Computed values

[transition-state theory on r2SCAN+rVV10] bare Ru(0001), reaction [C4H9S]* + HfCp(NMe2)3 → NMe2* + [C4H9S]Hf(C5H5)(NMe2)2 (HfCp(NMe2)3 = (cyclopentadienyl)tris(dimethylamido)hafnium) at a full inhibitor layer of butanethiol (bound by BuSH → C4H9S* + ½ H2; 5.7 per nm²), 1.57 nm² cell, gas at 10 Pa (remark: not checked against measurements; a structure isn't fully relaxed; a surface atom is drawn up, over an unknown barrier; an inhibitor lifts off the surface, over an unknown barrier; from a constrained structure, not a true saddle; with estimated vibrations): log10 of the frequency factor for reaction of the adsorbed molecule in s⁻¹ at 250 °C = 8.4, log10 of the surface reaction rate constant relative to the adsorbed state, k in s⁻¹, T = 250 °C = -51.6
[transition-state theory on r2SCAN+rVV10] NH2-covered SiO2(101) in the α-cristobalite phase with an areal density of 4.9 NH2/nm², reaction aniline → NHPh* + H* (by N-H scission, opening one of the surface's Si-O bonds), lateral cell area 1.63 nm², under 10 Pa of gas (remark: this method missed its lab check on sticking probabilities; the slab has a lower form; the surface is metastable, as it has a lower form; with estimated vibrations): log10 of the frequency factor for reaction of the adsorbed molecule in s⁻¹ at 250 °C = 11.7, log10 of the surface reaction rate constant relative to the adsorbed state, k in s⁻¹, T = 250 °C = -8.4